Computed values

| Compound | Symmetry | System | Method | Remark | Overall ΔE per removed atom [eV] |
|---|---|---|---|---|---|
| bulk crystalline SrF₂ | Fm-3m | etch reaction SrF2(s) + 2 CF3COOH(g) → Sr(CF3COO)2(g) + 2 HF(g) | HSE06-D3(BJ)//r2SCAN+rVV10 | only r2SCAN+rVV10 has a lab check's verdict | 3.44 |